Simulation summary

formula & symmetry & theory & formation energy referenced to the R$\bar{3}$m phases of Bi$_2$Te$_3$ and Sb$_2$Te$_3$ [meV per atom] \\
\hline
monoclinic BiSbTe$_3$ & P2/m & PBE+D3(BJ) & 2.504 \\